| Crystal | Case | Method | Remark | E_removal (neutral F to infinite separation, unrelaxed) [eV] |
|---|---|---|---|---|
| H-capped Si(111) (one H per first-layer Si) functionalized with 2.6 F per nm² by displacement of H | recoil ejection of F from the surface, outermost F atom with 1 F-Si bond to the surface, recoil along the outward surface normal, 1.15 nm² cell, 0 K | RPBE on r2SCAN geometries | the same calculation in r2SCAN missed its lab check on differences between elements' cohesive energies | 5.58 |